CuNi₅ (space group P4/mmm, #123)
functional: r2SCAN
permittivity at 633 nm (ε1): -14
permittivity at 633 nm (ε2): 20

NaCeCu2F8 (space group I422)
functional: r2SCAN+U
volume: 13.1 Å³/atom

Ca₄N₂HBr (space group R3̄m, #166)
functional: r2SCAN
electron mass (in the ab plane): 0.86 m_e
electron mass (along c): 1.1 m_e

KGaC₂O₆ (space group R3̄, #148)
functional: r2SCAN
mean Bader charge (K): 0.89 e
mean Bader charge (Ga): 2.11 e
mean Bader charge (C): 2.39 e
mean Bader charge (O): -1.30 e

UFrI₆ (space group C2, #5)
functional: r2SCAN+U
largest spin moment within a sphere: 1.55 μB

V₄O₃F₉ (space group P1, #1)
functional: HSE06
sizes of the largest moments within atomic spheres (V): 1.44 μB
sizes of the largest moments within atomic spheres (O): 0.18 μB

NpNiRbSe₃ (space group P2₁/m, #11)
functional: r2SCAN+rVV10
volume: 28.8 Å³/atom

Al₃Ba₂Ge (space group Pmm2, #25)
functional: r2SCAN
elastic constant (C44): 29.2 GPa
elastic constant (C55): 40.7 GPa
elastic constant (C66): 29.7 GPa

Bi₂Ga₂Cs (space group I4/mmm, #139)
functional: r2SCAN+rVV10
colour CIELAB (L*): 71
colour CIELAB (a*): 2
colour CIELAB (b*): 2
colour CIELAB (C*): 2

EuAg2SiS4 (space group I222)
functional: HSE06
calculated band gap: 1.59 eV

Au₃Rb₂Cs (space group P4/mmm, #123)
functional: r2SCAN
electron density of states mass: 0.53 m_e
effective density of conduction states at 300 K: 9.8e+18 per cm³
distance to the next conduction band: 1.02 eV
hole mass: 0.21 m_e
hole density of states mass: 0.20 m_e
effective density of valence states at 300 K: 2.2e+18 per cm³

Np₂NaRb₃Te₆ (space group C2/m, #12)
functional: r2SCAN+rVV10
mean Bader charge (Rb): 0.78 e
mean Bader charge (Na): 0.85 e
mean Bader charge (Np): 1.74 e
mean Bader charge (Te): -1.11 e